DFT results

[r2SCAN ΔSCF on r2SCAN+rVV10 geometries] hydroxylated monoclinic HfO2(-111) surface (2.3 terminal OH/nm², 2.3 bridging OH/nm²), Hf atom (in C9H23HfN3; bonded to 3 N, and to 2 O of the surface) of the adsorbed product of the step O-Hf(NEtMe)3* + O → O-Hf(NEtMe)2(NMeCHMe)* + OH (earlier: Hf(NEtMe)4 binds at O-H and loses NEtMe as HNEtMe), at a coverage of 0.76/nm² (remark: its lab check passed, but had no case like this; the product may have lower forms; less sure for a transition metal in a compound): Hf 4f7/2 binding energy shift relative to the substrate peak = -1.04 eV, initial-state contribution to the Hf 4f7/2 core-level shift relative to the substrate peak = -0.71 eV, Hf 4f7/2 core-level shift from the substrate line (final-state part only) = -0.33 eV